First-principles data

At the r2SCAN+U level, NaNiAsO4 [R-3] shows a maximum phonon frequency of 959 cm^-1, a highest LO phonon frequency at Γ of 956 cm^-1, a ⟨ωph⟩ of 361 cm^-1, a Debye temperature from the mean phonon frequency of 693 K, a largest gap in the vibrational density of states (VDOS) of 243 cm^-1 and an energy of zero-point lattice vibrations of 67.2 meV/atom.
According to r2SCAN+U, Ca2Mo3O8 [P-1] has a maximum phonon frequency of 729 cm^-1, a highest LO phonon frequency at Γ of 728 cm^-1, a ⟨ωph⟩ of 353 cm^-1, a Debye temperature from the mean phonon frequency of 678 K, a largest gap in the vibrational density of states (VDOS) of 0 cm^-1 and an energy of zero-point lattice vibrations of 65.7 meV/atom.
At the r2SCAN level, Cs3KTc2O8 [C2/m] (remark: has imaginary modes; may be too low, without LO-TO splitting) shows a maximum phonon frequency of 888 cm^-1.
At the r2SCAN level, LaP5 [P21/m] shows a maximum phonon frequency of 498 cm^-1, a ⟨ωph⟩ of 256 cm^-1, a Debye temperature from the mean phonon frequency of 492 K, a largest gap in the vibrational density of states (VDOS) of 65 cm^-1, an energy of zero-point lattice vibrations of 47.7 meV/atom and a constant-volume specific heat capacity at 298 K of 0.437 J/(g K).
At the r2SCAN level, MgCdS2 [P-4m2] shows a maximum phonon frequency of 389 cm^-1, a highest LO phonon frequency at Γ of 389 cm^-1, a ⟨ωph⟩ of 211 cm^-1, a Debye temperature from the mean phonon frequency of 404 K, a largest gap in the vibrational density of states (VDOS) of 19 cm^-1 and an energy of zero-point lattice vibrations of 39.2 meV/atom.
At the r2SCAN+rVV10 level, C8H10MnN12 [P-1] shows a maximum phonon frequency of 3546 cm^-1, a highest LO phonon frequency at Γ of 3546 cm^-1, a ⟨ωph⟩ of 1030 cm^-1, a Debye temperature from the mean phonon frequency of 1976 K, a largest gap in the vibrational density of states (VDOS) of 919 cm^-1 and an energy of zero-point lattice vibrations of 191.5 meV/atom.
According to r2SCAN+rVV10, MgHgSe2 [P-4m2] has a maximum phonon frequency of 311 cm^-1, a highest LO phonon frequency at Γ of 311 cm^-1, a ⟨ωph⟩ of 147 cm^-1, a Debye temperature from the mean phonon frequency of 281 K, a largest gap in the vibrational density of states (VDOS) of 81 cm^-1 and an energy of zero-point lattice vibrations of 27.3 meV/atom.
At the r2SCAN+rVV10 level, Sn3Te4 [R-3m] shows a maximum phonon frequency of 167 cm^-1, a ⟨ωph⟩ of 89 cm^-1, a Debye temperature from the mean phonon frequency of 171 K, a largest gap in the vibrational density of states (VDOS) of 12 cm^-1, an energy of zero-point lattice vibrations of 16.5 meV/atom and a constant-volume specific heat capacity at 298 K of 0.198 J/(g K).